## loss of one H atom from adsorbed CH3CH2OH to the Ir(111) surface, leaving CH3CH2O* and H*, at a CO precoverage of 7.8 per nm², lateral cell area: 1.03 nm²
r²SCAN+rVV10//rev-vdW-DF2 results
remark: not checked against measurements; the layer rearranges into a higher form than its reference, and a lower one may exist
reaction energy with each species adsorbed separately: 0.16 eV

## Mn at the (11-24)[1-100] symmetric tilt grain boundary of hcp Ru, 1 solute atom per 0.65 nm²
r2SCAN meta-GGA results
remark: this method missed its lab check
segregation energy at the preferred site with respect to the substitutional position in bulk Ru (negative = exothermic): -0.40 eV

## bare WC(0001), ending in W, ordered monolayer of the thiol C18H38S (R-SH → RS* + ½ H2, R = octadecyl), 4.55 molecules per nm², 1 per cell
optB88-vdW on rev-vdW-DF2 geometries results
remark: this kind of calculation missed its lab check; such changes were mostly too negative; noisy by about 0.05 eV
ΔΦ: -2.23 eV

## a single Cl adatom on W(211)
DFT (PBEsol) results
remark: not checked against measurements
adatom adsorption energy, E_ads = E(slab+atom) − E(slab) − E(atom): -4.970 eV

## indium(III) phosphide (F-43m, no. 216), Cu interstitial at the In-core 90° Shockley partial dislocation, Burgers vector 1/6⟨112⟩, line along ⟨110⟩, glide plane (111), core structure: glide set, with the double-period reconstruction, one defect per 16.7 Å of line
r2SCAN meta-GGA results
remark: this method missed its lab check in Si; includes the potential of a charged line, which depends on the cell
Eb to the dislocation (q = +1, Eb > 0 attractive): 0.84 eV

## zirconium mononitride (Fm-3m, no. 225), V_Zr–P complex, P coordination: 1 N, incl. E_f(V_Zr) vs. elemental Zr, P source: PH3, H2 released
PBEsol on rescaled r²SCAN geometries results
remark: not checked against measurements
energy of solution ΔE_sol (ZPE not included): 6.08 eV
solution energy including r2SCAN zero-point energy: 5.91 eV

## amorphous SiO2 with 1.4 × 10¹⁴ free OH groups/cm², etch step (*O)3SiF + HF(g) + NH3(g) → (*O)2SiF2 + *OH + NH3(g) (HF breaking the Si-O back bond, with NH3 as the proton's relay), central Si with r(Si–F) = 1.58 Å and r(Si–O) = 1.62, 1.64, 1.66 Å before reaction, scissile bond 1.66 Å, A_cell = 1.45 nm²
RPBE//r²SCAN+rVV10 results
remark: not checked against measurements; one patch of a glass that a learned potential made; one site of one small amorphous model; other bonds change too; the surface is metastable, as it has a lower form
ΣE(isolated products) − ΣE(isolated reactants): -1.22 eV
desorption energy E_des of the volatile product: 0.25 eV

## elemental silicon, Te–Te complex (TeSi–TeSi), lowest-energy structure taken separately for each charge
DD-r²SCAN results
lowest principal elastic dipole moment at charge 0 (positive sign: defect expands the lattice): 14.1 eV
middle principal value of the elastic dipole tensor Pij at q = 0 (positive = expands the crystal): 14.1 eV
maximum eigenvalue of the elastic dipole tensor Pij for q = 0 (positive = expansive): 14.4 eV

## Zr substituted at the W position in non-crystalline W64B20N16, mean of the per-site values
RPBE on r²SCAN geometries results
remark: not checked against measurements; a learned potential made the glass; other atoms move most in some hops; some hops end in hardly any well; some hops differ from the host atom's; sites were chosen for an easy hop of the host's atom
Q − Q_self for the vacancy hop, with W as the self-diffusing atom (barrier difference less binding): -1.08 eV

## GaSb (F-43m) at a substitutional Cd doping level of 2.7×10²⁰ cm⁻³ (Ga-site dopant fraction x = 1.56%), r2SCAN+rVV10 cell dimensions of the dopant-free crystal, periodic dopants in the neutral charge state, local point group -43m
r2SCAN meta-GGA results
remark: not checked against measurements
average bond length around Cd: 2.731 Å
Cd off-centering distance: 0.00 Å
average nearest-neighbor distance of the replaced atom in the undoped crystal: 2.643 Å

## the first transition state in the aqueous cleavage of the Si-B bond of SiH2(OH)-BH3⁻ (a cluster model of boron-doped silicon) by F⁻ with NH4⁺, 3 further explicit waters, etchant at 1 mol/L, its parts already together, direct path with no adduct; at this point: 2 H transfers
B3LYP-D4/C-PCM results
d(Si–B) for the bond to the leaving group: 2.003 Å
abs(ν_imag): 631 1/cm

## ScF3(100), fivefold site, ligand transfer F* + Al(CH3)3 → CH3* + AlF(CH3)2, which hands CH3 to a top Sc atom (originally bonded to 5 F), A = 1.62 nm² per surface cell
RPBE//r²SCAN+rVV10 results
remark: r2SCAN+rVV10 missed its lab check on barriers; a lower path may exist; no saddle was found
E(TS) − E(adsorbed state): 1.30 eV